DFT results

monoclinic PtSTe$_3$Ti (space group #6) was studied in rVV10, where its V/N equals 25.7 Å³ per atom.
Within PET-OMat-S (machine-learned potential), Co2ZnSn (space group Fm-3m) (+2.4% biaxial strain in the (110) plane) is found to have a V/N of 13.9 Å³ per atom.
ScSbO3 (space group C2/m) was studied in DFT (PBEsol), where its V/N equals 13.7 Å³ per atom.
Within HSE06 hybrid DFT, trigonal HfNi$_2$P$_2$ (hafnium nickel phosphide) (space group #164) is found to have a V/N of 14.1 Å³ per atom.